Ni3Ge (P63/mmc), neutral Ni-on-Ge antisite, 24-atom cell, Ni-rich by r2SCAN => defect formation energy 0.5 eV
InTe (I4/mcm), (101) surface, 10.8 Å film by WC (remark: doubtful: it includes the strain energy of another functional's geometry) => surface formation energy 0.5 J m-2